According to r²SCAN, MnIr<sub>3</sub>Ga<sub>2</sub> [Immm] has a formation energy from the elements of -0.50 eV/atom. At the r²SCAN level, FeGa(110) [P4/mmm] (slab: large) shows a fluorine adsorption energy calculated with the r²SCAN functional of -0.53 eV. According to r2SCAN+rVV10, KAlTeSe [C2/c] has a computed energy band gap of 1.71 eV. At the r2SCANh level, Ag16AuTa15O48 [R-3] shows a net magnetic moment μ of 0.00 μB per atom. At the r²SCAN level, PbGeS<sub>4</sub>(021) [P2<sub>1</sub>/c] (remark: perhaps lowered by a distortion) shows a surface energy γ of 0.16 J/m^2. At the r2SCAN+U level, W<sub>7</sub>PoO<sub>24</sub> [P-1] shows a modulus of rigidity of 56 GPa and a Young's modulus E of 126 GPa. According to r2SCAN+rVV10, the (110) surface of Ba2O [Ibam] has a surface energy γ of 0.25 J/m^2. At the r²SCAN level, MgSnO<sub>3</sub> (magnesium metastannate) [P-31c] shows a K<sub>0</sub> of 137 GPa. At the HSE level, Sr2Ta2O7 [Cmcm] shows a computed energy band gap of 4.46 eV. Measurements on it find a band gap of 4.5 eV. According to RPBE against the same mixture relaxed again, SrY2Zr6N9 [C2/m] (compare: mixture) has a RPBE reaction energy for formation from the competing phases of 21 meV per atom. At the r²SCAN level, CrRu<sub>3</sub>(20-21) [P6<sub>3</sub>/mmc] shows a surface energy γ of 2.79 J/m^2. At the r²SCAN level, WIr<sub>6</sub> [P6<sub>3</sub>/m] shows a calculated density of 22.03 g/cm^3, an E<sub>hull</sub> (compound itself excluded from the hull) of 67 meV per atom, an atomisation energy per atom of 7.39 eV/atom and a N(E<sub>F</sub>) of 0.97 per eV per atom.